Q: What does DFT-PBEsol give for Sc<sub>2</sub>SbS (P-6m2)?
A: The lowest q = 0 optical phonon frequency ν<sub>opt</sub> (minus sign if imaginary) is 162.4 cm-1, the phonon-induced electrical resistivity parallel to the basal plane at 300 K is 29.13 micro-ohm cm, the phonon-induced electrical resistivity in the c direction at 300 K is 50.94 micro-ohm cm, the λ<sub>e</sub>-ph is 0.289 and the electron mean free path at 300 K is 5.793 nm.

Q: What does PET-OMAD-S (machine-learned potential) give for HfTeH<sub>2</sub> (R3m)?
A: The lowest q = 0 optical phonon frequency ν<sub>opt</sub> (minus sign if imaginary) is 146.3 cm-1.

Q: What does DFT-r2SCAN give for Cu<sub>2</sub>ZrTe<sub>3</sub> (C2/m)?
A: The lowest q = 0 optical phonon frequency ν<sub>opt</sub> (minus sign if imaginary) is 42.87 cm-1.

Task: estimate the DFT-PBEsol result for MgCuZn<sub>2</sub> (P4/mmm).
Answer: lowest q = 0 optical phonon frequency ν<sub>opt</sub> (minus sign if imaginary) 129.3 cm-1

Q: What does DFT-HSE06 give for MnRhPtZn (F-43m)?
A: The lowest q = 0 optical phonon frequency ν<sub>opt</sub> (minus sign if imaginary) is 152.8 cm-1.

Task: estimate the PET-OMAD-S (machine-learned potential) result for Al<sub>4</sub>BSb<sub>5</sub> (Imm2).
Answer: lowest q = 0 optical phonon frequency ν<sub>opt</sub> (minus sign if imaginary) 47.61 cm-1, directionally averaged lattice thermal conductivity κ<sub>L</sub> at 300 K 20.34 W/m·K and lattice thermal conductivity (κ<sub>xx</sub> + κ<sub>yy</sub> + κ<sub>zz</sub>)/3 at 300 K with one isotope per element 20.71 W/m·K

Q: What does DFT-PBEsol give for Ta<sub>2</sub>WMoC<sub>4</sub> (P3m1)?
A: The lowest q = 0 optical phonon frequency ν<sub>opt</sub> (minus sign if imaginary) is 86.27 cm-1.

Q: What does DFT-r2SCAN give for CsRbK<sub>2</sub>Br<sub>4</sub> (P2/m) (in the unit cell of CsRbK<sub>2</sub>Cl<sub>4</sub>)?
A: The lowest q = 0 optical phonon frequency ν<sub>opt</sub> (minus sign if imaginary) is 23.26 cm-1, the ⟨ε<sub>∞</sub>⟩ is 2.632 and the zero-frequency electronic refractive index (directional average) is 1.623.

Task: estimate the DFT-PBEsol result for ZrCoZn (Cmcm) (under uniaxial strain of -0.8% in the [001] direction).
Answer: lowest q = 0 optical phonon frequency ν<sub>opt</sub> (minus sign if imaginary) 130.8 cm-1

Task: estimate the rev-vdW-DF2 result for L12 Pt3Sn (Pm-3m) (+2% biaxial strain in the (001) plane, other dimensions held).
Answer: lowest q = 0 optical phonon frequency ν<sub>opt</sub> (minus sign if imaginary) 67.47 cm-1

Q: What does DFT-PBEsol give for CdHfF<sub>6</sub> (Fm-3m)?
A: The lowest q = 0 optical phonon frequency ν<sub>opt</sub> (minus sign if imaginary) is 21.33 cm-1.

Q: What does DFT-r2SCAN give for CaSiSeO<sub>6</sub> (P312) (in the unit cell of CaGeSeO<sub>6</sub>)?
A: The lowest q = 0 optical phonon frequency ν<sub>opt</sub> (minus sign if imaginary) is 177.5 cm-1, the ⟨ε<sub>∞</sub>⟩ is 3.379, the zero-frequency electronic refractive index (directional average) is 1.838 and the refractive index difference n<sub>e</sub> − n<sub>o</sub> is -0.198.